CsCuCdSe$_{2}$ (space group I-4m2, tetragonal), element: Cu | PET-MAD, harmonic, on a structure that the potential relaxed and DFT didn't | single-axis rms vibrational amplitude of copper at 298 K with a machine learning interatomic potential 0.241 Å